compound & case & functional & remark & log10 of the rate constant of the reaction from the adsorbed state in s⁻¹ (250 °C) \\
\hline
bare W(110) slab & reaction HfCp(NMe2)3 → C11H22HfN3* + H* (by C-H scission; HfCp(NMe2)3 = (cyclopentadienyl)tris(dimethylamido)hafnium) at a full inhibitor layer of 1-octanethiol (bound by OctSH → C8H17S* + ½ H2; 6.1 per nm²), 1.48 nm² supercell, gas pressure 10 Pa & transition-state theory on optB88-vdW//r²SCAN+rVV10 & not checked against measurements; from a constrained structure, not a true saddle; the inhibitors move aside, over an unknown barrier; with estimated vibrations & -128.7 \\
TiN (100), bare & reaction Ru(EtCp)(NC4H4) → C11H12NRu* + H* (by C-H scission, on the surface's metal atoms; Ru(EtCp)(NC4H4) = (ethylcyclopentadienyl)(pyrrolyl)ruthenium), 1.16 nm² supercell, gas pressure 10 Pa & transition-state theory on optB88-vdW//r²SCAN+rVV10 & r2SCAN+rVV10 missed its lab check on sticking probabilities; a lower, reacted state exists; a structure isn't fully relaxed & 4.4 \\
amorphous SiO$_2$ with 4.1 OH/nm² & reaction [C6H5O3P]H* + Ru(EtCp)2 → [C6H5O3P]Ru(EtCp)* + EtCpH (Ru(EtCp)2 = bis(ethylcyclopentadienyl)ruthenium) at a full inhibitor layer of phenylphosphonic acid (bound by PhPO3H2 + OH* → PC6H6O3* + H2O; 3.4 per nm²), less one molecule per cell,, 1.45 nm² supercell, gas pressure 10 Pa & transition-state theory on rev-vdW-DF2//r²SCAN+rVV10 & not checked against measurements; an unconfirmed saddle; one patch of a glass that a learned potential made; the slab has a lower form; with estimated vibrations & -12.5 \\
amorphous HfO$_2$ with 6.7 OH/nm² & reaction O-[C6H12BO2]* + Hf(NMe2)4 → O-Hf(NMe2)3* + [C6H12BO2]NMe2 (Hf(NMe2)4 = tetrakis(dimethylamido)hafnium) at a full inhibitor layer of pinacolborane (bound by HBpin + H* → BC6H12O2* + H2; 3.3 per nm²), 1.19 nm² supercell, gas pressure 10 Pa & transition-state theory on optB88-vdW//r²SCAN+rVV10 & not checked against measurements; from a constrained structure, not a true saddle; one patch of a glass that a learned potential made; with estimated vibrations & -58.9 \\
amorphous Al2O3 with 7.2 OH per nm² & reaction O-H* + MoO2(acac)2 → O-MoO2(acac)* + Hacac (MoO2(acac)2 = bis(acetylacetonato)dioxomolybdenum) at a full inhibitor layer of aniline (bound by aniline + OH* → C6H6N* + H2O; 4.5 per nm²), less one molecule per cell,, 1.11 nm² cell, gas at 10 Pa & transition-state theory on rev-vdW-DF2//r²SCAN+rVV10 & not checked against measurements; a higher saddle may lie on the way; crowded by its periodic images; from a constrained structure, not a true saddle; one patch of a glass that a learned potential made; the slab has a lower form; the top may be a constrained point on the way into the layer; with estimated vibrations & -26.6 \\
bare Cu(111) slab & reaction [C4H9S]* + Ru(C6H6)(chd) → [C4H9S]Ru(C6H6)* + chd (Ru(C6H6)(chd) = (benzene)(1,3-cyclohexadiene)ruthenium) at a full inhibitor layer of butanethiol (bound by BuSH → C4H9S* + ½ H2; 6.1 per nm²), less one molecule per cell,, 1.48 nm² supercell, gas pressure 10 Pa & transition-state theory on rev-vdW-DF2//r²SCAN+rVV10 & not checked against measurements; from a constrained structure, not a true saddle; its electronic state is in doubt; with estimated vibrations & -28.6 \\
a-Si$_3$N$_4$ slab terminated by NH$_2$ (4.3 nm⁻²) and NH (4.3 nm⁻²) & reaction [C6H5O]* + HfCl4 → Cl* + [C6H5O]HfCl3 at a full inhibitor layer of phenol (bound by phenol → C6H5O* + H*; 1.7 per nm²), less one molecule per cell,, 1.16 nm² supercell, gas pressure 10 Pa & transition-state theory on ωB97M-V//r²SCAN+rVV10 & not checked against measurements; an unconfirmed saddle; its edge-sharing tetrahedra may be unusually reactive; one patch of a glass that a learned potential made; the slab has a lower form; with estimated vibrations & -8.8 \\
model native oxide of W: a-WO$_3$, 4.1 OH nm⁻² & reaction O-H* + Mo(PhEt)2 → O-Mo(PhEt)(PhEt·H)* (Mo(PhEt)2 = bis(ethylbenzene)molybdenum), 1.46 nm² supercell, gas pressure 10 Pa & transition-state theory on optB88-vdW//r²SCAN+rVV10 & r2SCAN+rVV10 missed its lab check on sticking probabilities; a lower path may exist; a spin crossing wasn't calculated; an electron probably moves on adsorption; one patch of a glass that a learned potential made; the adsorbed molecule is an ion; the path was followed in a higher electronic state; with estimated vibrations & 0.8 \\
bare c-TaN(100) (distorted) & reaction [C2H3O2]* + Ta(NMe2)5 → NMe2* + [C2H3O2]Ta(NMe2)4* (Ta(NMe2)5 = pentakis(dimethylamido)tantalum) at a full inhibitor layer of acetic acid (bound by AcOH → C2H3O2* + ½ H2; 5.2 per nm²), less one molecule per cell,, 1.54 nm² supercell, gas pressure 10 Pa & transition-state theory on optB88-vdW//r²SCAN+rVV10 & not checked against measurements; from a constrained structure, not a true saddle; its electronic state is in doubt; the ideal slab's distortion is peculiar to this cell; with estimated vibrations & -20.0 \\
Mo native oxide, modeled as a-MoO$_3$ with 4.1 OH/nm² & reaction O-[C4H12NSi]* + HfCl4 → O-HfCl3* + [C4H12NSi]Cl at a full inhibitor layer of bis(dimethylamino)dimethylsilane (bound by SiMe2(NMe2)2 + H* → SiC4H12N* + C2H7N; 2.0 per nm²), less one molecule per cell,, 1.46 nm² supercell, gas pressure 10 Pa & transition-state theory on optB88-vdW//r²SCAN+rVV10 & not checked against measurements; a surface atom is drawn up, over an unknown barrier; from a constrained structure, not a true saddle; one patch of a glass that a learned potential made; the reference layer relaxed to a lower form; with estimated vibrations & -3.9 \\
bare Mo(110) slab & reaction Si(OH)(OtBu)3 → Si(OtBu)3* + OH* (Si(OH)(OtBu)3 = tris(tert-butoxy)(hydroxy)silane) at a full inhibitor layer of butanethiol (bound by BuSH → C4H9S* + ½ H2; 5.9 per nm²), 1.54 nm² supercell, gas pressure 10 Pa & transition-state theory on optB88-vdW//r²SCAN+rVV10 & not checked against measurements; a structure isn't fully relaxed; a surface atom is drawn up, over an unknown barrier; from a constrained structure, not a true saddle; with estimated vibrations & -75.3 \\
bare Ru(0001) & reaction [C4H9S]* + HfCpCl3 → Cl* + [C4H9S]Hf(C5H5)Cl2 (HfCpCl3 = trichloro(cyclopentadienyl)hafnium) at a full inhibitor layer of butanethiol (bound by BuSH → C4H9S* + ½ H2; 5.7 per nm²), less one molecule per cell,, 1.57 nm² cell, gas at 10 Pa & transition-state theory on r²SCAN+rVV10 & not checked against measurements; from a constrained structure, not a true saddle; with estimated vibrations & -2.5 \\
wurtzite CoO(0001) with 5.7 bridging OH per nm² (a model of cobalt's native oxide) & reaction O-H* + HfCp2Me2 → O-Hf(C5H5)Me2* + CpH (HfCp2Me2 = bis(cyclopentadienyl)dimethylhafnium), 1.40 nm² cell, gas at 10 Pa & transition-state theory on rev-vdW-DF2//r²SCAN+rVV10 & this method missed its lab check on sticking probabilities; a lower path may exist; this method nearly closes the oxide's gap; with estimated vibrations & 2.9 \\
a-Si$_2$N$_2$O (NH$_2$: 1.7 nm⁻², OH: 3.4 nm⁻², NH: 3.4 nm⁻²) & reaction O-[C3H9Si]* + Ru(EtCp)2 → O-Ru(EtCp)* + [C3H9Si]EtCp (Ru(EtCp)2 = bis(ethylcyclopentadienyl)ruthenium) at a full inhibitor layer of (dimethylamino)trimethylsilane (bound by SiMe3(NMe2) + H* → SiC3H9* + C2H7N; 2.5 per nm²), 1.18 nm² supercell, gas pressure 10 Pa & transition-state theory on optB88-vdW//r²SCAN+rVV10 & not checked against measurements; from a constrained structure, not a true saddle; its edge-sharing tetrahedra may be unusually reactive; one patch of a glass that a learned potential made; the slab has a lower form; with estimated vibrations & -38.6 \\